DFT results

Q: What does rev-vdW-DF2//r2SCAN+rVV10 give for the reaction O-AlCl2* + OH → O-AlCl(OH)* + Cl (ligand's substitution by a radical; following O-H* + AlCl3 → O-AlCl2* + HCl; the grafted Al is bonded to one O and one OH of the surface) on OH-terminated α-cristobalite SiO$_{2}$(101) with 4.9 OH nm⁻² as single silanols (cell area 1.63 nm²) (remark: not checked against measurements; an electron probably moves on adsorption; the surface has already gained unpaired spins)?
A: The energy of adsorption of the unreacted species (exothermic taken as negative) is -1.37 eV.

Q: What does ωB97M-V//r2SCAN+rVV10 with a CCSD(T) cluster correction give for the etch step (*Si)SiF3 + HCl(g) → *SiH + SiClF3(g) (HCl breaking the last Si-Si back bond; once the site has reacted with 2 HF) on Si(111) terminated with one H per outermost Si atom (1.15 nm² supercell) (remark: not checked against measurements)?
A: The adsorption energy of the unreacted molecule (negative = exothermic) is -0.20 eV.